Calculated properties

C19H20O in Cmc21, orthorhombic was studied in r2SCAN+rVV10, where its electrons per atom (filled shells, C 2p) equals 2.9, its band centre from the valence band top (filled shells, C 2p) equals -4.40 eV, its electrons per atom (filled shells, H 1s) equals 0.7, its band centre from the valence band top (filled shells, H 1s) equals -4.83 eV, its electrons per atom (filled shells, O 2p) equals 4.6 and its band centre from the valence band top (filled shells, O 2p) equals -3.48 eV.